pristine Ru(0001), surface Ru atom (bonded to 9 Ru, and to Br of the adsorbate; level with the adsorbate-free surface's top heavy atom; one of 3 alike) beside adsorbed atomic Br, areal coverage of 0.99 per square nanometer; r2SCAN+rVV10; shortest Ru–Ru bond length: 2.58 Å; length of the longest ruthenium–ruthenium bond: 2.73 Å; bond length between surface Ru and adsorbate Br: 2.59 Å